DFT results

| Compound | Space group | measured | Method | Remark | Lattice constant a [Å] | Density [g/cm³] | Mean distance to the nearest neighbour [Å] |
|---|---|---|---|---|---|---|---|
| Mn4N | Pm-3m | a = 3.857 Å (perovskite), density = 6.789 g/cm³ (X-ray density) | PBEsol | doubtful | 3.689 | 7.731 | 1.997 |